We ran PW91 on neutral Ti on the vanadium site in TiVCo<sub>2</sub>Si<sub>2</sub> (space group Pmn2<sub>1</sub>) (supercell size: 24 atoms) and found that its electronic DOS in a window of about ±0.4 eV centered on the Fermi energy is 0.785 states/eV per atom.

We ran PBEsol on the (110) surface of CrTi3ZrN5 (space group I4mm) (4.3 Å film) and found that its E<sub>surf</sub> is 1.41 J m-2.

When a film with its surfaces parallel to the (111) planes of magnesium silicide (~15 Å thick, outermost Mg replaced by Ca) is calculated with LDA, the conduction band minimum below the vacuum level is 0.40 eV.

When FeCoPd<sub>2</sub> (space group Pmmm) is calculated with EAM (force field), the compression modulus is 186 GPa.

We ran PBEsol on the (11-20) surface of Mg4AlSb (space group R-3m) (4.7 Å film) and found that its average distance from each atom to its closest neighbor is 2.763 Å, its slab thickness between the outermost nuclei is 2.554 Å and its minimum atomic pair distance r<sub>min</sub> is 2.707 Å.

When an Al-on-Ge substitution in Cd<sub>2</sub>Zn<sub>2</sub>SiGeS<sub>8</sub> (space group C2/m) (1 in every 4 substituted) is calculated with PBE, the cell length a is 12.87 Å, the cell parameter along the b axis is 7.293 Å, the c-axis lattice parameter is 7.336 Å, the mean dopant–neighbour distance over the 6 closest atoms is 2.465 Å and the change in average atomic volume is -0.369 %.

We ran PBEsol on YSc2InN4 (space group C2/m) and found that its directionally averaged hole effective mass (harmonic mean) is 0.529 m0, its Hill shear modulus is 122.4 GPa and its Hill Young's modulus E<sub>H</sub> is 302.3 GPa.

When the (11-20) surface of wurtzite CdTe (space group P63mc) (4.6 Å film) is calculated with PBEsol+D3, the E<sub>surf</sub> is 0.39 J m-2.